We ran LAK on MgCdHgTe3 (space group C222) (remark: doubtful: it includes the strain energy of another functional's geometry) and found that its MgHg2Te3–MgCd2Te3 mixing energy (I-4m2 endmembers as reference) is 1.835 meV per atom.
We ran LAK on Mg2CdHg3Te6 (space group C2) (remark: doubtful: it includes the strain energy of another functional's geometry) and found that its MgHg2Te3–MgCd2Te3 mixing energy (I-4m2 endmembers as reference) is 1.385 meV per atom.